Task: estimate the HSE06-D3(BJ)//r²SCAN+rVV10 result for the reaction Zr(CH3CN)* + 4 F* → Zr vacancy + ZrF4(CH3CN)(g) at a top Zr atom (originally bonded to 6 F; already out on the surface, 6.4 Å from its lattice site) on fluorinated monoclinic ZrO2(-111), with 18.0 F per nm² (in a rebuilt form of the surface, 1.33 nm² cell) (remark: not checked against measurements; includes a rearrangement of the surface; the surface has many rebuilt forms, and lower ones may exist; the surface is metastable, as it has a lower form).
Answer: E_des(etch product) 3.13 eV

Task: estimate the rev-vdW-DF2//r²SCAN+rVV10 result for the reaction Zr(OiPr)* + 3 F* → ZrF3(OiPr)(g) at the added Zr atom (originally bonded to 6 F) on β-ZrF₄(100) with one extra ZrF₄ unit (1.54 nm^2 surface supercell) (remark: not checked against measurements).
Answer: E_des(etch product) 1.56 eV

Q: What does r²SCAN+rVV10 give for the reaction Ba(PMe3)* + 2 F* → Ba vacancy + BaF2(PMe3)(g) at a top Ba atom (originally bonded to 7 F) on BaF2(111) (1.48 nm² cell) (remark: not checked against measurements)?
A: The E_des(etch product) is 5.92 eV.

Task: estimate the r²SCAN+rVV10 result for the reaction Al(acnac)3* → Al(acnac)3(g) (acnac = 4-iminopent-2-en-2-olate) at the added Al atom (originally bonded to 5 F) on α-AlF₃(011̄2) with an added AlF₃ monomer (1.92 nm^2 surface supercell) (remark: not checked against measurements; a state may be metastable; crowded by its periodic images).
Answer: E_des(etch product) 4.46 eV

Task: estimate the RPBE//r²SCAN+rVV10 result for the reaction Cu(NMe3)* + Cl* → Cu vacancy + CuCl(NMe3)(g) at a top Cu atom (originally bonded to 3 Cl) on CuCl(110) (1.60 nm² cell) (remark: not checked against measurements; the whole slab distorted, so it may not be the real surface).
Answer: E_des(etch product) 0.07 eV

Task: estimate the r²SCAN+rVV10 result for the reaction Ag(OCH3)* → Ag vacancy + Ag(OCH3)(g) at a top Ag atom (originally bonded to 4 Cl) on AgCl(100) (1.81 nm² cell) (remark: not checked against measurements; the whole slab distorted, so it may not be the real surface).
Answer: E_des(etch product) 3.28 eV

Q: What does ωB97M-V//r²SCAN+rVV10 give for the reaction Sr(NMe2)2* → Sr vacancy + Sr(NMe2)2(g) at a top Sr atom (originally bonded to 7 F) on (111) facet of SrF₂ (1.29 nm^2 surface supercell) (remark: not checked against measurements)?
A: The E_des(etch product) is 5.91 eV.

Task: estimate the r²SCAN+rVV10 result for the reaction Hf(OCH3)3* + F* → HfF(OCH3)3(g) at the added Hf atom (originally bonded to 6 F) on HfF4(100) with one added HfF4 unit (1.52 nm² cell) (remark: not checked against measurements).
Answer: E_des(etch product) 3.21 eV

Task: estimate the rev-vdW-DF2//r²SCAN+rVV10 result for the reaction Ni(NMe2)2* → Ni(NMe2)2(g) at the added Ni atom (originally bonded to 4 Cl) on NiCl2(10-14) with one added NiCl2 unit (1.44 nm² cell) (remark: not checked against measurements; its electronic state is in doubt).
Answer: E_des(etch product) 1.62 eV

Task: estimate the HSE06-D3(BJ)//r²SCAN+rVV10 result for the reaction Sn(Me2amd)2* + 2 F* → Sn vacancy + SnF2(Me2amd)2(g) (Me2amd = N,N'-dimethylacetamidinate) at a top Sn atom (originally bonded to 5 O and 1 F) on fluorinated rutile SnO₂(110) slab with 9.3 surface F per nm² (1.29 nm^2 surface supercell) (remark: not checked against measurements; a state may be metastable; sensitive to the slab's thickness).
Answer: E_des(etch product) 4.53 eV

Q: What does RPBE//r²SCAN+rVV10 give for the reaction La(PEt3)* + 3 Cl* → La vacancy + LaCl3(PEt3)(g) at a top La atom (originally bonded to 8 Cl) on LaCl3(10-10) (1.96 nm² cell) (remark: not checked against measurements)?
A: The E_des(etch product) is 1.54 eV.

Task: estimate the r²SCAN+rVV10 result for the reaction GaBr3* → Ga vacancy + GaBr3(g) at a top Ga atom (originally bonded to 5 F) on five-coordinate site of GaF₃(011̄2) (2.01 nm^2 surface supercell) (remark: not checked against measurements; a state may be metastable).
Answer: E_des(etch product) 2.38 eV

Q: What does RPBE//r²SCAN+rVV10 give for the reaction Sn(CO)* + 4 F* → Sn vacancy + SnF4(CO)(g) at a top Sn atom (originally bonded to 6 F) on (001) facet of SnF₄ (1.65 nm^2 surface supercell) (remark: not checked against measurements; a state may be metastable)?
A: The E_des(etch product) is 1.25 eV.

Q: What does rev-vdW-DF2//r²SCAN+rVV10 give for the reaction Hf(NMe2)* + 3 F* → HfF3(NMe2)(g) at the added Hf atom (originally bonded to 6 F) on HfF₄(100) plus one HfF₄ unit (1.52 nm^2 surface supercell) (remark: not checked against measurements)?
A: The E_des(etch product) is 1.68 eV.

Task: estimate the HSE06-D3(BJ)//r²SCAN+rVV10 result for the reaction In(OH)2* + F* → In vacancy + InF(OH)2(g) at a top In atom (originally bonded to 6 F) on (011̄2) facet of InF₃ (1.17 nm^2 surface supercell) (remark: not checked against measurements).
Answer: E_des(etch product) 5.13 eV

Task: estimate the rev-vdW-DF2//r²SCAN+rVV10 result for the reaction Ni(NH3)* + 2 F* → Ni vacancy + NiF2(NH3)(g) at a top Ni atom (originally bonded to 5 F) on (110) facet of NiF₂ (1.20 nm^2 surface supercell) (remark: not checked against measurements).
Answer: E_des(etch product) 4.75 eV